First-principles data

Formula & Symmetry & Case & Method & e²qQ/h for ⁶⁹Ga [MHz] & Electric field gradient asymmetry parameter & Voronoi spin population of the atom [electrons] & s contribution to the site's PAW-sphere spin magnetisation [electrons] & net p-electron spin within the atom's projector augmented-wave sphere [electrons] \\
\hline
β-Ga2O3 & C2/m & Li on Ga's site, charge 0, spin 1, on the Ga site with 4 O at a mean 1.84 Å, about C1 symmetry, nucleus: Ga with 6 O at 1.93 to 2.06 Å, 2.02 Å from the atom with the most spin, mean of 2 alike & HSE06 & 13.6 & 0.48 & -0.007 & -0.004 & -0.007 \\